DFT results

Ca2 Ni1 Pd1 (Fm-3m) / r2SCAN (remark: without LO-TO splitting) / highest optical phonon frequency at Γ 220 cm-1
P2 Ru2 Sc1 (I4/mmm) / optB88-vdW (remark: without LO-TO splitting) / highest optical phonon frequency at Γ 490 cm-1
O3 P2 (R3m) / HSE06+D3 / ρ 2.129 g/cm^3 / mean NN distance 1.631 Å / lattice parameter a 4.897 Å / average distance from the P site to its 3 nearest neighbors 1.631 Å [experiment: O3 P2 (monoclinic, P21/m): density 2.135 g/cm³]
Ir2 Ni1 Sc3 (Cmmm) / PBEsol / incompressibility 159 GPa